{"compound": "Ti₂AlN MAX phase", "method": "DFT-PBEsol", "N(E) within ~0.2 eV of E_F [states/eV per atom]": 0.459}
{"compound": "In2Ga2N3As", "space_group": "P3m1", "system": "at 4 GPa", "method": "DFT (LDA)", "remark": "doubtful: the k-mesh, or the interpolation on it, may be too coarse", "N(E) within ~0.2 eV of E_F [states/eV per atom]": 0.211}
{"compound": "SrZrCo₄As₄", "space_group": "No. 12", "system": "AFM stacking of FM (110) layers", "method": "DFT-PBE", "N(E) within ~0.2 eV of E_F [states/eV per atom]": 1.178, "largest on-site spin moment [Bohr magnetons]": 0.001}
{"compound": "ZrMoSe3Te", "space_group": "P3m1", "system": "-2.4% biaxial strain in the (0001) plane, other dimensions held", "method": "rev-vdW-DF2", "N(E) within ~0.2 eV of E_F [states/eV per atom]": 0.637, "elastic strain energy [meV atom⁻¹]": 10.83, "avg. in-plane stress (+ = tension) [GPa]": -3.094}
{"compound": "ordered Nb₀.₅Ta₀.₅Si", "space_group": "No. 65", "method": "DFT (r2SCAN)", "remark": "doubtful", "N(E) within ~0.2 eV of E_F [states/eV per atom]": 0.435}
{"compound": "ordered Hf₀.₂₅Ti₀.₇₅Si", "space_group": "No. 6", "system": "uniaxial strain ∥ [100]: -1.5%", "method": "WC", "N(E) within ~0.2 eV of E_F [states/eV per atom]": 0.277}
{"compound": "ordered Ge₀.₆₂₅Sn₀.₃₇₅", "space_group": "No. 156", "system": "(112̄0) in-plane biaxial strain of -3%", "method": "PBE+D3", "N(E) within ~0.2 eV of E_F [states/eV per atom]": 0.089, "elastic strain energy [meV atom⁻¹]": 17.70, "avg. in-plane stress (+ = tension) [GPa]": -3.382}
{"compound": "TiPdGe", "space_group": "No. 189", "system": "cell parameters taken from TiCoGe", "method": "AM05", "N(E) within ~0.2 eV of E_F [states/eV per atom]": 0.552}
{"compound": "AuNi₂Sn", "space_group": "No. 225", "method": "DFT-PBEsol", "N(E) within ~0.2 eV of E_F [states/eV per atom]": 0.525, "⟨v_F⟩ [10⁵ m/s]": 6.673}
{"compound": "InSbS₄", "space_group": "No. 65", "system": "pressure: 6 GPa", "method": "DFT-PBEsol", "remark": "doubtful", "N(E) within ~0.2 eV of E_F [states/eV per atom]": 0.162}
{"compound": "Ca2RuTaO6", "space_group": "P4/mmm", "system": "at 12 GPa", "method": "DFT-PBEsol", "N(E) within ~0.2 eV of E_F [states/eV per atom]": 0.300, "near-E_F spin polarization [%]": -19.19, "largest on-site spin moment [Bohr magnetons]": 0.618}
{"compound": "Ga2Al2N3As", "space_group": "Cm", "system": "+1.5% uniaxial strain along [001]", "method": "DFT (r2SCAN)", "N(E) within ~0.2 eV of E_F [states/eV per atom]": 0.057}
{"compound": "CsCl-type LiPd", "space_group": "No. 221", "method": "DFT (r2SCAN)", "N(E) within ~0.2 eV of E_F [states/eV per atom]": 0.281}
{"compound": "HfNbCr₂Mo₄", "space_group": "No. 123", "method": "DFT-PBEsol", "remark": "doubtful: the average over energy may be far from the value at the Fermi level itself, and can even change the other way", "N(E) within ~0.2 eV of E_F [states/eV per atom]": 0.682}
{"compound": "MgGaCH", "space_group": "No. 123", "method": "rSCAN", "N(E) within ~0.2 eV of E_F [states/eV per atom]": 0.112}
{"compound": "WReSe₄", "system": "free-standing 2D crystal, under an in-plane biaxial strain of +2.4%", "method": "DFT (LDA)", "N(E) within ~0.2 eV of E_F [states/eV per atom]": 0.388}